ordered In0.5Al0.5N (space group I-42d, no. 122), uniaxial strain ∥ [001]: -0.5%; vdW-DF-cx; energy relative to the unstrained cell: 0.108 meV/atom; uniaxial stress, positive in tension: -0.540 GPa